Simulation summary

Within r2SCAN, Ge5O(AsO4)6 (R-3) is found to have a formation energy of -1.46 eV/atom.

the LuIr2B2 (103) surface (I4/mmm) was studied in PBEsol, where its work function φ equals 4.33 eV.